Calculated properties

Compound & Symmetry & Method & Remark & Result \\
\hline
orthorhombic Cd2GeSe4 & Fmm2 & PBEsol & - & median of the energy distribution of optical transitions 4.494 eV \\
orthorhombic BiCsO5Sr2 & Immm & HSE12 & - & median of the energy distribution of optical transitions 9.977 eV \\
monoclinic O6Se2Ti & P2_1/c & PBE0-1/3 & - & median of the energy distribution of optical transitions 9.740 eV \\
stannite copper cadmium tin sulphide & I-42m & PBEsol & doubtful: two programs disagree under PBEsol & median of the energy distribution of optical transitions 3.012 eV \\
beta-ruthenium tetraphosphide & - & HSE06 & - & median of the energy distribution of optical transitions 5.006 eV \\
triclinic AlAsGaInSb2 & P1 & HSE06 & - & median of the energy distribution of optical transitions 3.957 eV \\
monoclinic Mg3SSe2SnTe & Cm & PBEsol & - & median of the energy distribution of optical transitions 3.741 eV; alloy formation enthalpy from the Cm parent compounds Mg3SnSSe3 and Mg3SnSTe3 12.17 meV per atom; harmonic mean of the directional hole effective masses 0.408 m_e \\
orthorhombic Ag2S4SiZn & Fmm2 & PBEsol & - & median of the energy distribution of optical transitions 5.534 eV \\
monoclinic BeCdMg4S3Te3 & Cm & AK13 & - & median of the energy distribution of optical transitions 6.986 eV \\
orthorhombic Ga2GeO5 & Pnnm & r2SCAN & - & median of the energy distribution of optical transitions 10.83 eV \\
monoclinic BiO2S4Sb3 & Cm & HSE06 & - & median of the energy distribution of optical transitions 4.430 eV \\
rhombohedral Al6N5P & R3 & LAK & - & median of the energy distribution of optical transitions 8.350 eV \\
monoclinic AgLa3O6 & P2/m & PBEsol & - & median of the energy distribution of optical transitions 6.281 eV \\
zircon lutetium vanadate & - & r2SCAN & - & median of the energy distribution of optical transitions 7.272 eV \\
rhombohedral BiIr4Sb3Se4 & R3 & HSEsol & - & median of the energy distribution of optical transitions 3.959 eV \\
tetragonal Bi7O4S8Sb & I4mm & HSE06+D3(BJ) & - & median of the energy distribution of optical transitions 3.732 eV \\
BaSbO3 & C2/m & PBEsol & - & median of the energy distribution of optical transitions 4.484 eV \\
monoclinic Be2Cu4GeS8Sn & C2 & SCAN0 & - & median of the energy distribution of optical transitions 7.403 eV \\
trigonal AlAsGa5N5 & P3 & r2SCAN & - & median of the energy distribution of optical transitions 6.663 eV \\
cubic Ir4Li3NaSn4Ti4 & P-43m & HSE06 & - & median of the energy distribution of optical transitions 4.151 eV; alloy formation enthalpy from the F-43m parent compounds LiTiIrSn and NaTiIrSn 7.138 meV per atom \\
tetragonal Ge3O8Si & P-4 & HSE06+BSE & - & median of the energy distribution of optical transitions 9.982 eV \\
Mg4TeSe3 & Pm-3m & HSE06 & - & median of the energy distribution of optical transitions 6.245 eV; alloy formation enthalpy from the Fm-3m parent compounds MgSe and MgTe 46.38 meV per atom \\
cubic GaN4Sc3 & P-43m & HSE06 & - & median of the energy distribution of optical transitions 7.509 eV; alloy formation enthalpy from the F-43m parent compounds ScN and GaN 67.55 meV per atom \\
triclinic Al2As2GaIn3Sb4 & P1 & HSE06 & - & median of the energy distribution of optical transitions 3.873 eV \\